With optB86b-vdW on r2SCAN geometries, we obtain for indium substituting for tantalum (In_Ta) in Ta2N in P-31m (remark: not checked against measurements) a solution energy of In relative to bulk In and bulk Ta of 3.31 eV.
With hybrid DFT (HSE06), we obtain for a complex of substitutional bismuth and substitutional carbon (Bi_Ge–C_Ge) in diamond-cubic Ge in Fd-3m (global-minimum configuration found for each charge state) a (1+/0) CTL above the VBM of 0.41 eV, a pressure coefficient of ε(+1/0) − EV of 15 meV/GPa and a rate of change with pressure of EC − ET for the (+1/0) level of 36 meV/GPa.
Calculations on one H atom on free-standing monolayer 1H-WS2 with two S vacancies, one in each face and as close as they can be with transition-state theory on HSE06-D3(BJ) on r2SCAN+rVV10 geometries (remark: not checked against measurements; only between two bound sites, not for getting free; leaving the opening costs more; rough, by a factor of ten or more; no tunnelling) yield a log10 k (k in s⁻¹) for crossing the sheet's penetration barrier at 25 °C, starting from the landing site of 2.3 and a log10 k (k in s⁻¹) for crossing the sheet's penetration barrier at 400 °C, starting from the landing site of 8.3.
Calculations on aluminum substituting for silicon (Al_Si) in 3C-SiC in F-43m (net spin moment: 1 μB for charge 0, 0 μB for charge -1) with DD-r2SCAN (remark: such barriers missed their lab check, and real ones can be far lower) yield a classical electron-capture energy barrier from the crossing of the configuration-coordinate curves, initial charge 0 of 1.49 eV.